Calculated properties

Calculations on the reaction B-N + NH3 → B-NH2 + H-N of one molecule with one B-N bond in amorphous SiBCN with 8% H (modelled as Si28B24N54C8H10) (at one 1.44 Å bond picked as typical, with the attacked B bonded to 2 N and 1 C, and the leaving N to 2 B and 1 Si at angles of 98° and 129° to the bond, in the product) with r2SCAN+rVV10 (remark: the glass is a bond-switching model; the attacked bond doesn't fully break) yield a r(B_attacked–N_leaving) of 1.64 angstrom, a d(B–N) between the attacked atom and the N from the molecule of 1.52 angstrom, a distance of the transferred hydrogen atom from the molecule's nitrogen atom of 2.43 angstrom and a separation between the departing nitrogen and the hydrogen being transferred of 1.03 angstrom.